First-principles data

Task: estimate the r2SCAN+rVV10 result for tetragonal CsYb2Br5 [I4/mcm] (gap: own, wavelength: 589, thickness: 500).
Answer: birefringence at 589 nm 0.069